DFT results

With r2SCAN, we obtain for the (11$\bar{2}$2) surface of TiCr$_{3}$Al$_{2}$ (space group P$\bar{3}$m1) a surface energy γ of 2.02 J m⁻².

With r2SCAN, we obtain for the (100) surface of Na6BaI8 (space group Fm-3m) a surface energy γ of 0.13 J m⁻².

Calculations on the (10-11) surface of ThPH (space group P63/mmc) with LDA yield a surface energy γ of 1.61 J m⁻².

With r2SCAN, we obtain for the (110) surface of Fe$_{2}$GeO$_{5}$ (space group Pnnm) a surface energy γ of 0.64 J m⁻².

Calculations on the (11-21) surface of Ti2CuZn3 (space group P63/mmc) with r2SCAN yield a surface energy γ of 1.88 J m⁻².

With r2SCAN, we obtain for the (210) surface of MgAl$_{2}$SiN$_{4}$ (space group Pc) a surface energy γ of 2.22 J m⁻².

With r2SCAN, we obtain for the (10$\bar{1}$1) surface of strontium dioxide (space group P6$_{3}$/mmc) a surface energy γ of 0.26 J m⁻².

With r2SCAN, we obtain for the (10-17) surface of MgIn2Sn2Sb2 (space group R-3m) a surface energy γ of 0.50 J m⁻².